DFT results

Formula	Case	Theory	Remark	Result
reduced-density amorphous InGaZnO₄ (ρ = 4.75 g cm⁻³)	In atom (bonded to 5 O; 3.65 Å from the defect) at an O vacancy with one H 3.0 Å away (charge -1; as H on metal; the missing O was bonded to 2 In and 1 Zn; the metals nearest to the vacant site are In at 1.4 Å, In at 2.4 Å, Zn at 2.6 Å, Ga at 3.1 Å and In at 3.7 Å)	r2SCAN meta-GGA	such values missed their lab check, which had only other elements; a learned potential made the glass; metals trap two of the electrons, and in HSE06 such forms are almost never as stable as charge +1	C_Q (e²qQ/h) of ¹¹⁵In 342 MHz; EFG asymmetry parameter η 0.24
amorphous indium zinc oxide with an atomic In:Zn ratio of 5:1	In atom (bonded to 5 O at 2.07 to 2.20 Å), quenched sample no. 6, free of defects	r2SCAN meta-GGA	such values missed their lab check, which had only other elements; a learned potential made the glass	C_Q (e²qQ/h) of ¹¹⁵In -141 MHz; EFG asymmetry parameter η 0.71
amorphous In-Ga-Zn-O (In:Ga:Zn = 3:2:1)	In atom (with a share of the trapped electrons; neighbours O at 2.13, 2.19 and 2.25 Å; nearest metal In at 2.90 Å; 4.35 Å from the defect) at interstitial H (charge -1; as a hydroxyl; nearest metals In at 2.6 Å, Zn at 2.6 Å, In at 2.7 Å, Ga at 2.8 Å and Ga at 3.0 Å)	HSE06 on r2SCAN geometries	such values missed their lab check, which had only other elements; a learned potential made the glass; it may ionize in a larger cell; metals trap two of the electrons, and in HSE06 such forms are almost never as stable as charge +1	C_Q (e²qQ/h) of ¹¹⁵In -335 MHz; EFG asymmetry parameter η 0.69
amorphous In-Zn oxide (In:Zn = 2:1)	In atom (bonded to 5 O at 2.11 to 2.30 Å), defect-free, quenched sample 4	HSE06 on r2SCAN geometries	such values missed their lab check, which had only other elements; a learned potential made the glass; the sign means little, as η is near 1	C_Q (e²qQ/h) of ¹¹⁵In 244 MHz
amorphous indium gallium oxide with an atomic In:Ga ratio of 1:2	In atom (bonded to 5 O; 3.84 Å from the defect) at an O vacancy holding one H (charge -1; as H on metal; the missing O was bonded to 3 In and 1 Ga; nearest metals Ga at 1.8 Å, In at 2.2 Å, In at 2.4 Å, In at 2.7 Å and Ga at 2.8 Å)	r2SCAN meta-GGA	such values missed their lab check, which had only other elements; a learned potential made the glass; metals trap two of the electrons, and in HSE06 such forms are almost never as stable as charge +1; includes a lasting rearrangement of the glass; the sign means little, as η is near 1	C_Q (e²qQ/h) of ¹¹⁵In 143 MHz; EFG asymmetry parameter η 0.97
amorphous In2O3	In atom (bonded to 6 O at 2.13 to 2.45 Å), defect-free, quenched sample 7	r2SCAN meta-GGA	such values missed their lab check, which had only other elements; a learned potential made the glass	C_Q (e²qQ/h) of ¹¹⁵In -167 MHz; EFG asymmetry parameter η 0.56
amorphous In-Ga-Zn-O (In:Ga:Zn = 2:3:1)	In atom (bonded to 6 O at 2.04 to 2.44 Å), quenched sample no. 8, free of defects	HSE06 on r2SCAN geometries	such values missed their lab check, which had only other elements; a learned potential made the glass	C_Q (e²qQ/h) of ¹¹⁵In -134 MHz
amorphous In-Ga-Zn-O (In:Ga:Zn = 2:1:1)	In atom (bonded to 6 O at 2.14 to 2.28 Å), quenched sample no. 8, free of defects	r2SCAN meta-GGA	such values missed their lab check, which had only other elements; a learned potential made the glass	C_Q (e²qQ/h) of ¹¹⁵In -140 MHz; EFG asymmetry parameter η 0.50
amorphous In-Ga oxide (In:Ga = 2:1)	In atom (bonded to 6 O; 3.64 Å from the defect) at an O vacancy with one H 2.6 Å away (charge -1; as H on metal; the missing O was bonded to 3 In and 1 Ga; the metals nearest to the vacant site are In at 1.7 Å, Ga at 2.2 Å, In at 2.2 Å, Ga at 2.5 Å and Ga at 3.5 Å)	r2SCAN meta-GGA	such values missed their lab check, which had only other elements; a learned potential made the glass; metals trap two of the electrons, and in HSE06 such forms are almost never as stable as charge +1	C_Q (e²qQ/h) of ¹¹⁵In -79 MHz; EFG asymmetry parameter η 0.73
amorphous indium zinc oxide with an atomic In:Zn ratio of 1:2	In atom (bonded to 6 O; 2.94 Å from the defect) at interstitial H (charge -1; as H on metal; nearest metals Zn at 1.6 Å, Zn at 1.8 Å, Zn at 2.5 Å, In at 2.9 Å and Zn at 3.3 Å)	r2SCAN meta-GGA	such values missed their lab check, which had only other elements; a learned potential made the glass; usually not the lowest form at this charge	C_Q (e²qQ/h) of ¹¹⁵In 226 MHz; EFG asymmetry parameter η 0.25
amorphous In-Ga-Zn-O (In:Ga:Zn = 10:1:1)	In atom (bonded to 4 O; 3.43 Å from the defect) at an O vacancy (charge +2; the missing O was bonded to 2 In and 2 Zn; nearest metals Zn at 2.2 Å, In at 2.3 Å, In at 2.5 Å, Zn at 2.5 Å and In at 3.4 Å)	LAK on r2SCAN geometries	such values missed their lab check, which had only other elements; a learned potential made the glass	C_Q (e²qQ/h) of ¹¹⁵In -279 MHz
amorphous In-Ga-Zn-O (In:Ga:Zn = 3:1:1)	In atom (bonded to 5 O at 2.07 to 2.28 Å), quenched sample no. 5, free of defects	r2SCAN meta-GGA	such values missed their lab check, which had only other elements; a learned potential made the glass	C_Q (e²qQ/h) of ¹¹⁵In 171 MHz; EFG asymmetry parameter η 0.43
amorphous indium gallium oxide with an atomic In:Ga ratio of 3:1	In atom (bonded to 6 O at 2.10 to 2.46 Å), quenched sample no. 5, free of defects	r2SCAN meta-GGA	such values missed their lab check, which had only other elements; a learned potential made the glass; the sign means little, as η is near 1	C_Q (e²qQ/h) of ¹¹⁵In 198 MHz; EFG asymmetry parameter η 0.95
amorphous In-Ga-Zn-O (In:Ga:Zn = 4:1:1)	In atom (bonded to 6 O; 3.92 Å from the defect) at an O vacancy holding one H (charge +1; as H on metal; the missing O was bonded to 2 In, 1 Ga and 1 Zn; nearest metals Ga at 1.9 Å, In at 2.3 Å, Zn at 2.5 Å, In at 2.7 Å and In at 3.9 Å)	HSE06 on r2SCAN geometries	such values missed their lab check, which had only other elements; a learned potential made the glass	C_Q (e²qQ/h) of ¹¹⁵In -89 MHz
amorphous In-Ga-Zn-O (In:Ga:Zn = 1:4:1)	In atom (bonded to 5 O; 3.48 Å from the defect) at interstitial H (charge -1; as a hydroxyl; nearest metals Zn at 2.3 Å, Ga at 2.3 Å, In at 2.5 Å, Ga at 2.8 Å and Ga at 3.0 Å)	LAK on r2SCAN geometries	such values missed their lab check, which had only other elements; a learned potential made the glass; metals trap two of the electrons, and in HSE06 such forms are almost never as stable as charge +1; the sign means little, as η is near 1	C_Q (e²qQ/h) of ¹¹⁵In -123 MHz
amorphous In-Ga-Zn-O (In:Ga:Zn = 2:1:3)	In atom (bonded to 6 O at 2.07 to 2.42 Å), quenched sample no. 7, free of defects	HSE06 on r2SCAN geometries	such values missed their lab check, which had only other elements; a learned potential made the glass; the sign means little, as η is near 1	C_Q (e²qQ/h) of ¹¹⁵In 223 MHz
amorphous indium zinc oxide with an atomic In:Zn ratio of 1:1	In atom (bonded to 5 O at 2.08 to 2.26 Å), quenched sample no. 6, free of defects	HSE06 on r2SCAN geometries	such values missed their lab check, which had only other elements; a learned potential made the glass; the sign means little, as η is near 1	C_Q (e²qQ/h) of ¹¹⁵In -148 MHz
amorphous In-Ga-Zn-O (In:Ga:Zn = 5:1:6)	In atom (bonded to 6 O; 2.92 Å from the defect) at interstitial H (charge +1; as a hydroxyl; nearest metals Zn at 2.4 Å, Zn at 2.4 Å, In at 2.6 Å, Ga at 2.7 Å and In at 2.9 Å)	LAK on r2SCAN geometries	such values missed their lab check, which had only other elements; a learned potential made the glass; the sign means little, as η is near 1	C_Q (e²qQ/h) of ¹¹⁵In 127 MHz
amorphous In-Ga-Zn-O (In:Ga:Zn = 2:1:2)	In atom (bonded to 5 O; to 4 O without the defect; 3.96 Å from the defect) at interstitial H (charge -1; as H on metal; nearest metals In at 1.8 Å, In at 2.0 Å, Zn at 2.4 Å, Zn at 2.7 Å and In at 3.2 Å)	LAK on r2SCAN geometries	such values missed their lab check, which had only other elements; a learned potential made the glass; usually not the lowest form at this charge	C_Q (e²qQ/h) of ¹¹⁵In -183 MHz
amorphous In-Ga-Zn oxide (In:Ga:Zn = 1:3:6)	In atom (bonded to 5 O at 2.11 to 2.21 Å), defect-free, quenched sample 8	r2SCAN meta-GGA	such values missed their lab check, which had only other elements; a learned potential made the glass	C_Q (e²qQ/h) of ¹¹⁵In 219 MHz; EFG asymmetry parameter η 0.69
amorphous In-Ga-Zn-O (In:Ga:Zn = 1:2:1)	In atom (bonded to 6 O; 3.84 Å from the defect) at an O vacancy holding one H (charge +1; as H on metal; the missing O was bonded to 1 In and 2 Zn; nearest metals Zn at 1.9 Å, In at 1.9 Å, Zn at 1.9 Å, Ga at 3.5 Å and Ga at 3.7 Å)	LAK on r2SCAN geometries	such values missed their lab check, which had only other elements; a learned potential made the glass; includes a lasting rearrangement of the glass	C_Q (e²qQ/h) of ¹¹⁵In -85 MHz
amorphous In-Ga oxide (In:Ga = 1:5)	In atom (bonded to 6 O at 2.12 to 2.57 Å), defect-free, quenched sample 7	HSE06 on r2SCAN geometries	such values missed their lab check, which had only other elements; a learned potential made the glass	C_Q (e²qQ/h) of ¹¹⁵In 235 MHz
amorphous indium zinc oxide with an atomic In:Zn ratio of 1:5	In atom (bonded to 5 O; 2.94 Å from the defect) at an O vacancy (charge 0; the missing O was bonded to 2 In and 2 Zn; nearest metals Zn at 1.7 Å, In at 1.9 Å, In at 2.3 Å, Zn at 2.3 Å and Zn at 2.9 Å)	r2SCAN meta-GGA	such values missed their lab check, which had only other elements; a learned potential made the glass; it may ionize in a larger cell	C_Q (e²qQ/h) of ¹¹⁵In 291 MHz; EFG asymmetry parameter η 0.70
amorphous indium gallium oxide with an atomic In:Ga ratio of 1:1	In atom (bonded to 5 O; to 6 O without the defect; 2.63 Å from the defect) at an O vacancy (charge 0; the missing O was bonded to 3 In and 1 Ga; nearest metals Ga at 1.6 Å, In at 2.1 Å, In at 2.3 Å, In at 2.6 Å and In at 3.2 Å)	HSE06 on r2SCAN geometries	such values missed their lab check, which had only other elements; a learned potential made the glass	C_Q (e²qQ/h) of ¹¹⁵In 238 MHz
amorphous In-Ga-Zn oxide (In:Ga:Zn = 3:1:2)	In atom (bonded to 6 O; 3.85 Å from the defect) at an O vacancy holding one H (charge -1; as H on metal; the missing O was bonded to 1 In and 2 Zn; nearest metals Zn at 1.8 Å, Zn at 2.0 Å, In at 2.1 Å, In at 3.3 Å and Ga at 3.4 Å)	r2SCAN meta-GGA	such values missed their lab check, which had only other elements; a learned potential made the glass; it may ionize in a larger cell; metals trap two of the electrons, and in HSE06 such forms are almost never as stable as charge +1	C_Q (e²qQ/h) of ¹¹⁵In -195 MHz; EFG asymmetry parameter η 0.68